Simulation summary

[LDA] rhombohedral Bi1 S1 Sb1 Te2 [R3m, #160] (remark: doubtful: it includes the strain energy of another functional's geometry): formation energy from the elements = -0.21 eV per atom
[HSE06] rhombohedral Cd2 S1 Se1 [R3m, #160], (112̄0) surface plane, thickness t = 6.4 Å: computed E_gap = 2.51 eV
[PBEsol] tetragonal Al1 In2 Sb3 [I4̄m2, #119]: computed E_g (direct) = 0.186 eV
[PBE] trigonal Al1 As5 Ga5 Sb1 [P3m1, #156], point defect Ge_As (site 1 of 5), 20% Ge-doped (remark: doubtful): total magnetization of the cell = 0.000 μ_B, maximum spin magnetic moment on a single atom = 0.000 μ_B
[PBEsol] tetragonal B2 Mo1 W1 [I4̄m2, #119], (100) surface plane, thickness t = 4.7 Å: surface formation energy = 3.97 J/m^2
[PBEsol] beta-Ta₂N, (101̄0) surface plane, thickness t = 4.6 Å: avg. NN distance r_NN = 2.036 Å, extent of the slab's atomic coordinates along the surface normal = 2.958 Å, closest atom–atom distance = 2.002 Å
[vdW-DF-C09] rhombohedral Ge4 N8 Si1 Sn1 [R3m, #160]: m_h* (harmonic average over directions) = 0.714 m₀
[PBEsol] rhombohedral Al3 As2 Ga1 N2 [R3m, #160], neutral point defect As_Al (site 3 of 3), 32-atom supercell, elemental reference states: formation enthalpy = 2.69 eV
[PBE+D3(BJ)] trigonal Se4 Sn1 Ti1 [P3m1, #156], point defect Bi_Sn, 1/4 substitution: computed energy separation between the highest filled and lowest empty states = 0.000 eV
[SevenNet-l3i5 (machine-learned potential)] hexagonal Mn3 Sn1 [P6₃/mmc, #194]: formation energy from the elements = 0.11 eV per atom
[r2SCAN] trigonal Ag1 W2 [P3̄m1, #164]: average DOS within approximately ±0.2 eV of the Fermi level = 0.774 states/eV per atom, average v_F = 4.360 10⁵ m/s
[r2SCAN] cubic Laves phase MgZn₂, point defect Ti_Mg, 1/8 substitution: average DOS within approximately ±0.4 eV of the Fermi level = 0.310 states/eV per atom
[PBE] tetragonal LaOCl [P4/nmm], S substituting for Cl, 1 in 8: substitution energy = 2.95 eV
[PBEsol] VPtSi [F-43m], (110) surface, 4.1 Å film: net magnetization = 0.34 μ_B/atom
[PET-OMat-S (machine-learned potential)] NbWS2Te2 [P-6m2], Re substituting for W, 1 in 4 (remark: doubtful: it includes the strain energy of another functional's geometry): substitution energy = 1.37 eV
[PBEsol] tetragonal O6 Pb2 Ti1 Zr1 [P4mm, #99]: lattice constant a = 3.989 Å, lattice parameter c = 8.432 Å, ρ_calc = 8.037 g/cm³, avg. NN distance r_NN = 2.062 Å, avg. NN distance (Ti) = 1.770 Å
[PBE] rhombohedral Ag1 F4 La1 [R3̄m, #166], neutral point defect V_Ag, 24-atom supercell, elemental reference states: formation enthalpy = 1.14 eV
[PW91] tetragonal Al6 Nb1 Ta1 [P4/mmm, #123], point defect Zn_Al (next to 8 Al and 4 Ta), 16.7% Zn-doped: average DOS within approximately ±0.4 eV of the Fermi level = 0.304 states/eV per atom
[PBE] orthorhombic Ge1 Si1 Ta1 Ti1 [Pmn2₁, #31]: cell volume per atom = 16.2 Å³ per atom
[PBE0@PBE] Ca1 O1, (110) surface plane, thickness t = 13.7 Å: VBM depth below vacuum = 5.30 eV
[rSCAN] rhombohedral Al1 B1 N2 [R3m, #160] (remark: doubtful: it includes the strain energy of another functional's geometry): formation energy from the elements = -1.15 eV per atom
[MACE-MPA-0 (machine-learned potential)] hexagonal As1 Hg1 K1 [P6₃/mmc, #194], point defect Ga_Hg, 1/8 substitution: substitution energy = 0.07 eV
[PW91] Al2 Co1 Ni1, (110) slab, ~10 Å thick, outermost Al replaced by In: average DOS within approximately ±0.2 eV of the Fermi level = 0.520 states/eV per atom
[SCAN] hexagonal Si2 Ta1 Ti1 [P6̄m2, #187]: formation energy from the elements = -0.35 eV per atom
[LDA] tetragonal Al4 Ir1 Rh1 [I4/mmm, #139]: average DOS within approximately ±0.4 eV of the Fermi level = 0.361 states/eV per atom
[PBE] orthorhombic Co1 Ge3 Hf3 Pd2 [Amm2, #38], (010) surface plane, thickness t = 11.8 Å: computed E_gap = 0.00 eV
[r2SCANh] monoclinic Hg2 Te3 Zn1 [C2, #5], neutral point defect Zn_Te (2-fold site), 24-site supercell: computed largest energy gap near the Fermi level = 1.099 eV, computed energy separation between the highest filled and lowest empty states = 1.099 eV
[PBE+D3(BJ)] monoclinic Pt1 Se4 Sn1 [P2/m, #10], nanosheet, 1-layer: computed E_g (direct) = 1.264 eV
[LDA] orthorhombic Mo1 Nb1 Se4 [Pmmn, #59], nanosheet, number of layers: 2: average DOS within approximately ±0.2 eV of the Fermi level = 0.648 states/eV per atom
[HSE06@PBE] MgAl₂O₄ spinel: computed E_gap = 7.06 eV
[LDA] monoclinic S2 Se2 Sn1 Zr1 [Cm, #8], nanosheet, 1-layer: average DOS within approximately ±0.2 eV of the Fermi level = 0.165 states/eV per atom
[PBEsol] trigonal C1 N1 Ta4 [P3̄m1, #164], point defect B_C, 1/4 substitution: lattice constant a = 3.099 Å, lattice parameter c = 9.741 Å, average bond length at the dopant site (6 nearest neighbors) = 2.204 Å, volumetric strain based on volume per atom = 0.685 %